DFT results

formula & symmetry & theory & remark & formation energy [eV per atom] \\
\hline
Hg2SSe & P63mc & DFT-LDA & doubtful: it includes the strain energy of another functional's geometry & -0.18 \\
PtRhIr$_2$ & Pmm2 & HSE06 hybrid DFT & doubtful: it includes the strain energy of another functional's geometry & 0.01 \\
Al$_2$In$_2$AsSb$_3$ & P$\bar{4}$m2 & PBEsol+D3(BJ) & doubtful: it includes the strain energy of another functional's geometry & -0.03 \\
Al$_4$BNP$_4$ & R3m & HSE06 hybrid DFT & - & -0.51 \\
Mg3BeSTe3 & R3m & DFT (PBEsol) & - & -0.79 \\
Ru$_6$NbTi & P4/mmm & r2SCAN meta-GGA & doubtful: it includes the strain energy of another functional's geometry & -0.15 \\
LaHTe$_2$ & P2$_1$/m & BLYP & - & -0.99 \\
ordered Ta$_{1.5}$Nb$_{0.5}$Co & Fmm2 & HSE06 hybrid DFT & - & -0.03 \\
PbSrTe$_2$ & R$\bar{3}$m & PET-OMat-S (machine-learned potential) & - & -1.06 \\
SnCuZr & P$\bar{6}$m2 & HSE06 hybrid DFT & - & -0.42 \\
YInSe2 & R3m & RPA@r2SCAN & - & -1.50 \\
NiPtGeO6 & Cm & mBEEF & doubtful: it includes the strain energy of another functional's geometry & -1.08 \\